First-principles data

amorphous SiO<sub>2</sub> with 4.1×10¹⁴ OH/cm², reaction Ru(PhEt)(Et-chd) → Ru(PhEt)* + Et-chd (with further changes of bonds; Ru(PhEt)(Et-chd) = (1-ethyl-1,4-cyclohexadiene)(ethylbenzene)ruthenium), 1.45 nm² cell, gas at 10 Pa by transition-state theory on HSE06-D3(BJ)//r2SCAN+rVV10 (remark: r2SCAN+rVV10 missed its lab check on sticking probabilities; a higher saddle may lie on the way; a lower path may exist; one patch of a glass that a learned potential made; other bonds change too; the adsorbed and transition states count from slightly different forms of the surface; the products lie above the transition state; the slab has a lower form) -> Arrhenius activation energy of the reaction from the adsorbed state (250 °C) 1.57 eV, log10 of the rate constant of the reaction from the adsorbed state in s⁻¹ (250 °C) -2.4
a-Si<sub>3</sub>N<sub>4</sub> with 4.3 NH<sub>2</sub>/nm² and 4.3 NH/nm², reaction NH2* + PhSH → SPh* + NH3 (PhSH = benzenethiol), 1.16 nm² cell, gas at 10 Pa by transition-state theory on rev-vdW-DF2//r2SCAN+rVV10 (remark: this method missed its lab check on sticking probabilities; a lower path may exist; its edge-sharing tetrahedra may be unusually reactive; one patch of a glass that a learned potential made; the slab has a lower form) -> Arrhenius activation energy of the reaction from the adsorbed state (250 °C) 0.98 eV, log10 of the rate constant of the reaction from the adsorbed state in s⁻¹ (250 °C) 2.7, log10 of the reverse rate constant in s⁻¹ (250 °C) 6.4, log10 of the reaction probability per collision (250 °C) -8.3
amorphous HfO<sub>2</sub> with 6.7×10¹⁴ OH/cm², reaction Ru(tmm)(CO)3 → Ru(tmm)(CO)2* + CO (Ru(tmm)(CO)3 = tricarbonyl(trimethylenemethane)ruthenium) at a full inhibitor layer of bis(dimethylamino)dimethylsilane (bound by SiMe2(NMe2)2 + H* → SiC4H12N* + C2H7N; 1.7 per nm²), less one molecule per cell,, 1.19 nm² cell, gas at 10 Pa by transition-state theory on rev-vdW-DF2//r2SCAN+rVV10 (remark: not checked against measurements; a spectator ligand has slipped on or left its metal; one patch of a glass that a learned potential made; with estimated vibrations) -> Arrhenius activation energy of the reaction from the adsorbed state (250 °C) 1.87 eV, log10 of the rate constant of the reaction from the adsorbed state in s⁻¹ (250 °C) -4.9, log10 of the reverse rate constant in s⁻¹ (250 °C) 5.1, log10 of the reaction probability per collision (250 °C) -15.0
bare W(110), reaction Hf(NEtMe)4 → C12H31HfN4* + H* (by C-H scission; Hf(NEtMe)4 = tetrakis(ethylmethylamido)hafnium) at a full inhibitor layer of pyridine (bound by pyridine → C5H4N* + ½ H2; 4.7 per nm²), 1.48 nm² cell, gas at 10 Pa by transition-state theory on r2SCAN+rVV10 (remark: not checked against measurements; an unconfirmed saddle; the inhibitors move aside, over an unknown barrier; with estimated vibrations) -> Arrhenius activation energy of the reaction from the adsorbed state (250 °C) 1.93 eV, log10 of the prefactor of the reaction from the adsorbed state in s⁻¹ (250 °C) 9.4, log10 of the rate constant of the reaction from the adsorbed state in s⁻¹ (250 °C) -9.2, log10 of the reverse rate constant in s⁻¹ (250 °C) 3.1, log10 of the reaction probability per collision (250 °C) -23.5
amorphous Al<sub>2</sub>O<sub>3</sub> with 7.2×10¹⁴ OH/cm², reaction O-H* + MoO2Cl2 → O-MoO2Cl* + HCl at a full inhibitor layer of pivalic acid (bound by tBuCOOH + OH* → C5H9O2* + H2O; 3.6 per nm²), less one molecule per cell,, 1.11 nm² cell, gas at 10 Pa by transition-state theory on ωB97M-V//r2SCAN+rVV10 (remark: not checked against measurements; from a constrained structure, not a true saddle; one patch of a glass that a learned potential made; the slab has a lower form; the true top may be higher; with estimated vibrations) -> Arrhenius activation energy of the reaction from the adsorbed state (400 °C) 1.16 eV, log10 of the rate constant of the reaction from the adsorbed state in s⁻¹ (400 °C) 4.5, log10 of the reaction probability per collision (400 °C) -5.5
Ru(0001), with a quarter layer of O in hcp hollows (2×2), reaction RuO4 → RuO3* + O*, 1.01 nm² cell, gas at 10 Pa by transition-state theory on r2SCAN+rVV10 (remark: this method missed its lab check on sticking probabilities; a lower, reacted state exists) -> Arrhenius activation energy of the reaction from the adsorbed state (250 °C) 0.27 eV, log10 of the prefactor of the reaction from the adsorbed state in s⁻¹ (250 °C) 13.0, log10 of the rate constant of the reaction from the adsorbed state in s⁻¹ (250 °C) 10.4, log10 of the reverse rate constant in s⁻¹ (250 °C) 11.0, log10 of the forward rate per site in s⁻¹, ignoring the reverse reaction (250 °C) 4.3